Computed values

Task: estimate the DFT (PBE) result for Pt4CoFe3 (C2/m, monoclinic) ([001] axis strained by +1%, remaining dimensions unchanged).
Answer: average nearest-neighbor distance 2.681 angstrom, shortest Pt–neighbor distance in the first coordination shell 2.673 angstrom and d_max from Pt to its first coordination shell 2.731 angstrom

Task: estimate the DFT (PBE) result for WRbN2F (P4/mmm, tetragonal).
Answer: density of states within about 0.2 eV of the Fermi energy 0.349 states/eV per atom